Computed values

| Compound | Symmetry | Case | Theory | Result |
|---|---|---|---|---|
| CGeSi2 | P3m1, #156 | Si-site B (B_{Si}) (4-fold site), 1 in 18 | PBEsol | a 3.387 Å; unit cell dimension c 5.919 Å; mean shortest interatomic distance from the doping site 1.661 Å; ΔV/V (per-atom volumes) -2.527 % |
| AlAs3Ga2 | Imm2, #44 | Ga-site Si (Si_{Ga}), 1 in 10 | PBEsol | a 4.013 Å; b lattice parameter 12.09 Å; unit cell dimension c 5.683 Å; ⟨d⟩ from the doped site to its 4 NNs 2.405 Å; ΔV/V (per-atom volumes) -0.105 % |
| cuprite-type silver oxide | - | O-site N (N_{O}), 1 in 8 | PBE | a 4.794 Å; ⟨d⟩ from the doped site to its 4 NNs 2.017 Å; ΔV/V (per-atom volumes) -1.172 % |
| Cd2AsI | R3m | - | PBEsol | a 4.480 Å; unit cell dimension c 22.55 Å |
| AsIn6P5 | C222, #21 | In-site Mg (Mg_{In}) (next to 1 As and 3 P), 1 in 12 | r2SCAN | a 5.915 Å; b lattice parameter 17.84 Å; unit cell dimension c 5.926 Å; ⟨d⟩ from the doped site to its 4 NNs 2.543 Å; ΔV/V (per-atom volumes) -0.540 % |
| AlGaO3 | R-3, #148 | - | LDA | a 4.847 Å; unit cell dimension c 13.14 Å; mass density 5.392 g cm⁻³; average distance from each atom to its closest neighbor 1.869 Å; average nearest-neighbor distance around Ga (CN = 6) 1.990 Å |
| GaIn5Se6 | Cm, #8 | - | r²SCAN+D3(BJ) | a 16.94 Å; b lattice parameter 3.971 Å; unit cell dimension c 12.41 Å; mass density 5.388 g cm⁻³; average distance from each atom to its closest neighbor 2.593 Å; cell angle beta (conventional cell) 124.4 degrees |
| ordered SrSe0.5S0.5 | P4/nmm, #129 | Se-site Sb (Sb_{Se}) (site 2 of 2), 25% Sb | PBE | a 4.420 Å; unit cell dimension c 25.00 Å; ⟨d⟩ from the doped site to its 6 NNs 3.212 Å; ΔV/V (per-atom volumes) 3.175 % |
| ordered Ti0.5Zr0.5C | P4/mmm, #123 | - | PBE | a 3.218 Å; unit cell dimension c 4.530 Å; mass density 5.775 g cm⁻³; average distance from each atom to its closest neighbor 2.265 Å; minimum nearest-neighbour distance 2.265 Å |
| RuCoCu2 | P3m1 | - | PBEsol | a 2.573 Å; unit cell dimension c 8.222 Å; mass density 10.11 g cm⁻³; average distance from each atom to its closest neighbor 2.491 Å; minimum nearest-neighbour distance 2.463 Å |
| HfSTe | P-6m2, #187 | - | PBE+D3(BJ) | a 3.618 Å; unit cell dimension c 12.98 Å |
| Co9Ta2Ti | P4/mmm, #123 | Co-site Ni (Ni_{Co}) (site 4 of 4), 11.1% Ni | PBEsol | a 3.584 Å; unit cell dimension c 10.62 Å; ⟨d⟩ from the doped site to its 12 NNs 2.506 Å; ΔV/V (per-atom volumes) 0.248 % |